First-principles data

Compound & Space group & Case & Functional & Calculated band gap [eV] \\
\hline
ZnSiN₂ (zinc silicon nitride) & R3m, no. 160 & - & PBE+D3 & 0.79 \\
Ba2ZrPbO6 & Fm-3m & -2% biaxial strain in the (001) plane & PBE+rVV10L & 2.24 \\